Computed values

Calculations on BGaHgS₄ (I4̄) with r2SCAN+rVV10 yield a formation energy of -0.53 eV per atom.
With r2SCAN+rVV10, we obtain for calcium triphosphide (CaP₃) (P1̄) a formation energy of -0.77 eV per atom.